Computed values

| Crystal | Space group | Theory | Remark | Result |
|---|---|---|---|---|
| NbTi8 | C2/m | r²SCAN | the magnetic order is undecided | highest magnetic moment on any atom 0.72 Bohr magnetons; net magnetization 0.08 T; absolute DOS spin polarization at EF 23 %; lowest energy among non-FM spin configurations, referenced to FM -15 meV per magnetic atom |
| FeNbSi | Pnma | PBEsol+DMFT at 600 K with a fixed double counting, paramagnetic | - | energy gap from paramagnetic DMFT 0.0 eV; DMFT mass enhancement 1/Z 2.46; coefficient of the T-linear electronic heat capacity per formula unit in DMFT 27.5 mJ/(mol K²); largest instantaneous local magnetic moment along one axis from DMFT 1.97 Bohr magnetons; long-lived local magnetic moment (DMFT) 1.07 Bohr magnetons |
| Cu4CsS3 | P4/mmm | r²SCAN | - | shear modulus 23 GPa; modulus of elasticity in tension 61 GPa |
| MgCd2Te3 | Cc | HSE | - | computed minimum direct energy gap 2.08 eV; computed fundamental gap including spin–orbit effects 1.79 eV |
| CaLi2GeSe4 | I-42m | r²SCAN | - | formation energy per atom -1.24 eV atom⁻¹ |
| CsNa3P4O12·4H2O | Imm2 | r2SCAN+rVV10 | - | formation energy per atom -1.93 eV atom⁻¹ |
| Mn2Zr | P63/mmc | PBEsol+DMFT at 600 K with a fixed double counting | - | spectral weight on magnetic ions normalised to the total at the poorer edge of the DMFT energy gap, assigned 0 if there is no gap or a broad band sets it 0.00 % |
| La2TiN3 | Immm | r²SCAN | - | shear modulus 85 GPa; modulus of elasticity in tension 213 GPa |